First-principles data

[DFT-HSE06] BaIn2Te4 [P4/nbm, no. 125]: calculated band gap = 1.57 eV
[rVV10] Sn3SeS5 [P3m1, no. 156]: calculated band gap = 0.67 eV
[DSH] Sr2In2O5 [I-42m, no. 121]: calculated band gap = 4.19 eV
[LDA+U] NaTlCaS2 [C2/m, no. 12]: calculated band gap = 1.79 eV
[DFT-HSE06] HfTa2WO10 [P4mm, no. 99], applied [110]–[001] shear of +5.4%: calculated band gap = 3.24 eV
[SCAN] PbCd4SeTe4 [I4/mmm, no. 139], lattice parameters set to PbSn4SeTe4 values: calculated band gap = 0.00 eV
[MS1] CaNbSbO6 [Cm, no. 8]: calculated band gap = 3.43 eV
[DFT-HSE06] CuGe2As3 [Cm, no. 8]: calculated band gap = 0.00 eV
[OFR2] cubic Ni4N, under biaxial strain of -0.8% in the (001) plane: calculated band gap = 0.00 eV
[DFT-HSE06] ZnB2SiO6 [R-3, no. 148]: calculated band gap = 7.25 eV
[HSE06+D3(BJ)] H2SeCl [P1, no. 1], 2 GPa: calculated band gap = 3.81 eV
[vdW-DF3-opt2] TiNi5Al4 [P4/mmm]: calculated band gap = 0.00 eV